Sc2Se3 (space group R-3c) by DFT (PBEsol) -> elastic tensor component C13 54.92 GPa, elastic tensor component C33 113.1 GPa, elastic tensor component C44 37.89 GPa, Poisson's ratio (Hill) 0.317, vL (polycrystal) 4.898 km s⁻¹, vt (polycrystal) 2.533 km s⁻¹
Na4BaSb2 (space group R-3m) by r2SCAN meta-GGA -> formation energy -0.77 eV/atom
GeIBr (space group Pmn21) by DFT-LDA (remark: without LO-TO splitting) -> top zone-centre optical mode 169 cm^-1
BaSrNi2Si2 (space group P4mm) by r2SCAN meta-GGA -> formation energy -0.52 eV/atom
InAl2CNO (space group R-3m) by r2SCAN meta-GGA -> crystallographic density Dx 5.045 g/cm^3, average nearest-neighbor distance 1.985 angstrom, a-axis lattice constant 3.254 angstrom, length of lattice vector c 45.39 angstrom, mean In-site bond distance (CN = 6) 2.318 angstrom
BaCaSbF (space group P4/nmm) by SevenNet-l3i5+D3(BJ) (machine-learned potential) (remark: doubtful: it relaxed to a cell whose proportions differ from the given one's by over 8%) -> bulk modulus B 36 GPa
BaPdCuGa (space group R3m), (0001) plane strained biaxially by +1.5% by PET-OMAD-S (machine-learned potential) -> min. optical phonon freq. at Γ (imag. as negative) 45.48 cm^-1
NbVIr2O8 (space group Immm) by SevenNet-0 (machine-learned potential) -> bulk modulus B 206 GPa
Ge2Sn4Se5Te (space group P3m1), -1% biaxial strain in the (11-20) plane by N12 -> theoretical minimum direct energy gap 0.286 eV
LiH3S2 (space group C2/m) by r2SCAN-L (remark: doubtful) -> harmonic mean of the directional hole effective masses 1.535 m₀
W2ZrTiN4 (space group P3m1) by DFT (PBEsol) -> formation energy -0.99 eV/atom
CuCdZnO3 (space group P-3m1) by PBEsol+DMFT -> maximum long-time d-shell magnetic moment in the paramagnetic phase 0.932 μB, instantaneous d-shell moment (maximum over sites) 0.968 μB
CoPS (space group Pmn21) by r2SCAN meta-GGA -> cell volume per atom 13.5 A^3/atom
L12 FePt3 (space group Pm-3m), +3% uniaxial strain along [110], other dimensions held by HSE06 hybrid DFT (remark: not the ground state) -> theoretical energy band gap 0.00 eV
Zn2Al3 (space group R-3m) by HISS -> near-Fermi-level density of states (DOS, window half-width ≈ 0.2 eV) 0.263 states/eV per atom
Pb5Se4Te (space group R3m) by r2SCAN+rVV10 -> cell volume per atom 38.1 A^3/atom
VGaO2 (space group R-3m) by WC -> near-Fermi-level density of states (DOS, window half-width ≈ 0.2 eV) 0.667 states/eV per atom, mean Fermi speed 2.897 10⁵ m/s
Sn2AsS (space group R-3m) by WC -> near-Fermi-level density of states (DOS, window half-width ≈ 0.2 eV) 0.528 states/eV per atom
Mg6SO3Se2 (space group P1), at 6 GPa by GW (G₀W₀@HSE06) -> theoretical minimum direct energy gap 4.989 eV
Pt2Ni2CuRu3 (space group Fmmm), (001) plane strained biaxially by +1% by MS-B86bl -> near-Fermi-level density of states (DOS, window half-width ≈ 0.2 eV) 1.488 states/eV per atom
Ga2Al2AsSb3 (space group Cm) by DFT (PBEsol) -> cell volume per atom 27.2 A^3/atom
SrMgPdGe2 (space group I-4m2) by DFT (PBEsol) -> near-Fermi-level density of states (DOS, window half-width ≈ 0.2 eV) 0.334 states/eV per atom, polycrystalline shear modulus in the Voigt-Reuss-Hill approximation 42.87 GPa, Young's modulus E in the Hill approximation 107.5 GPa, elastic tensor component C11 119.4 GPa, elastic tensor component C12 38.23 GPa, elastic tensor component C13 51.16 GPa
BaCaNb2B8 (space group Immm) by BEEF-vdW -> cell volume per atom 11.3 A^3/atom
CaO2 (space group Immm), at 5 GPa by DFT (PBEsol) -> cell volume per atom 12.0 A^3/atom
Li2PtO3 (space group C2/m), +0.75% strain applied along the [100] axis by DFT (PBEsol) -> static dielectric constant ε0 20.1
K2LaYTe4 (space group P2/m) by r2SCAN+D3(BJ)-ATM -> mean clamped-ion dielectric constant 5.770, polarization-averaged long-wavelength refractive index 2.402
Ga6N5As (space group P31m) by HISS -> theoretical minimum direct energy gap 2.776 eV
CdO (space group Fm-3m), biaxially strained by +1.6% in the (001) plane, cell otherwise fixed by DFT (PBEsol) -> near-Fermi-level density of states (DOS, window half-width ≈ 0.2 eV) 0.243 states/eV per atom, mean Fermi speed 2.219 10⁵ m/s, strain energy Es 5.966 meV per atom, mean biaxial stress (tension positive) 4.644 GPa
SrLaO4 (space group Cm), (100) plane strained biaxially by +1.5% by r2SCAN meta-GGA (remark: doubtful: the average over energy may be far from the value at the Fermi level itself, and can even change the other way) -> near-Fermi-level density of states (DOS, window half-width ≈ 0.2 eV) 1.149 states/eV per atom
BeZnS2 (space group P-4m2) by optB88-vdW (remark: without LO-TO splitting) -> top zone-centre optical mode 548 cm^-1
Y3Ru2Pt (space group P4/mmm), at the lattice parameters of Y3Ru2Ni by DFT (PBEsol) -> phonon-limited in-plane resistivity ρab at 300 K 8.040 micro-ohm cm, c-axis electron-phonon resistivity at 300 K 5.185 micro-ohm cm, λe-ph 0.132, electronic mean free path ℓ at 300 K 24.49 nm
Sc2CdGa (space group Fm-3m), on the lattice of Sc2ZnGa by DFT-LDA (remark: without LO-TO splitting) -> top zone-centre optical mode 264 cm^-1